With DFT (PBEsol), we obtain for a neutral Au-site vacancy in FrAuSe (Cmcm) (24-atom supercell) (remark: doubtful: the moment doesn't fit the electron count, so bands are partly filled on this k-mesh) a total spin moment ms of the cell of 0.691 μ_B and a maximum site-projected spin moment of 0.079 μ_B.

Calculations on a Rb substitutional on Ba (site 3 of 3) in 6H-Ba4Ta2O9 (P6_3/m) (1/8 substitution) with r2SCAN+D3(BJ) yield a total spin moment ms of the cell of 0.998 μ_B and a maximum site-projected spin moment of 0.251 μ_B.

With DFT (PBEsol), we obtain for neutral antisite Mn on the Fe sublattice in Mn2FeTaO6 (R3) (40-atom supercell) a total spin moment ms of the cell of 21 μ_B and a maximum site-projected spin moment of 4.004 μ_B.

Calculations on a neutral F interstitial in In4GaN5 (R3m) (30-atom cell) with TASK yield a total spin moment ms of the cell of 1 μ_B and a maximum site-projected spin moment of 0.659 μ_B.

Calculations on a Sb substitutional on Hf in Rb2Ag2HfS4 (C222) (1/4 substitution) with r2SCAN meta-GGA yield a total spin moment ms of the cell of 1 μ_B and a maximum site-projected spin moment of 0.161 μ_B.

With r2SCAN meta-GGA, we obtain for Ge substituting for N (site 5 of 7) in In6AlN7 (R3m) (3.57% Ge) (remark: doubtful: the moment doesn't fit the electron count, so bands are partly filled on this k-mesh) a total spin moment ms of the cell of 0.556 μ_B and a maximum site-projected spin moment of 0.143 μ_B.

With mBEEF, we obtain for a Cd substitutional on Li in layered LiRhO2 (1/13 substitution) (remark: doubtful: the moment doesn't fit the electron count, so bands are partly filled on this k-mesh) a total spin moment ms of the cell of 0.857 μ_B and a maximum site-projected spin moment of 0.080 μ_B.

With r2SCANh, we obtain for a neutral Mg-site vacancy in KNaMg2Bi2 (P4mm) (24-atom supercell) (remark: doubtful) a total spin moment ms of the cell of 0.500 μ_B and a maximum site-projected spin moment of 0.105 μ_B.

Calculations on Sn substituting for Nb in Ba3SrNb2O9 (P-3m1) (1 in 4) with r2SCAN meta-GGA yield a total spin moment ms of the cell of 1 μ_B and a maximum site-projected spin moment of 0.315 μ_B.

With WC, we obtain for a C substitutional on O (6-fold site) in barium zirconium oxide (BaZrO3) (I4/mcm) (4.17% C substitution) a total spin moment ms of the cell of 2 μ_B and a maximum site-projected spin moment of 1.147 μ_B.

With BEEF-vdW, we obtain for a neutral I vacancy (site 2 of 2) in GaI2 (C2) (48-atom cell) a total spin moment ms of the cell of 1.003 μ_B and a maximum site-projected spin moment of 0.261 μ_B.

Calculations on a Mn substitutional on Ta in trirutile-type nickel tantalate (1/8 substitution) with r2SCAN+rVV10 (remark: doubtful: the moment doesn't fit the electron count, so bands are partly filled on this k-mesh) yield a total spin moment ms of the cell of 10.79 μ_B and a maximum site-projected spin moment of 2.674 μ_B.